Calculated properties

the reaction CHCHCCHCHC* → CCHCHC* + C2H2* on W(110) by RPBE//rev-vdW-DF2 (remark: not checked against measurements) → ΔE of reaction with adsorbates at infinite separation -1.24 eV
nitrided SiO2 on the polar faces of 4H-SiC, C atom (bonded to 1 H at 1.10 Å and 3 Si at 1.92 to 2.15 Å; 2.2 Å from the defect's centre; 0.9 Å into the amorphous SiO2 from the interface at the Si face (0001) of 4H-SiC) at an O vacancy (charge +2; 2.0 Å into the amorphous SiO2 from the interface at the Si face (0001) of 4H-SiC) in a stack by r2SCAN ΔSCF on HSE06 geometries (remark: atoms' shifts narrowly missed their lab check; one small model of the interface; atoms move off their sites) → C 1s binding energy shift with respect to the same atom without the defect 0.91 eV